Calculated properties

orthorhombic AgAuCa2 (Amm2, No. 38) by DFT-PBEsol → density of states within about 0.2 eV of the Fermi energy 0.581 states/eV per atom, avg. Fermi velocity vF 5.100 10⁵ m/s, shear modulus (VRH average) 19.21 GPa, isotropic Young's modulus in the Voigt–Reuss–Hill (VRH) scheme 50.65 GPa, Drude plasma energy ħω_p averaged over directions 4.716 eV, orientationally averaged ρλ figure of merit 13.84 10⁻¹⁶ Ω m²
tetragonal AgMg3Zn2 (P4/mmm, No. 123) by DFT-r2SCAN → density of states within about 0.2 eV of the Fermi energy 0.269 states/eV per atom, Drude plasma energy ħω_p averaged over directions 7.646 eV, in-plane Drude plasma frequency 7.872 eV, intraband plasma frequency ωp (E ∥ c) 7.175 eV, orientationally averaged ρλ figure of merit 10.73 10⁻¹⁶ Ω m², basal-plane resistivity scaling figure of merit (ρ0λ) 10.21 10⁻¹⁶ Ω m²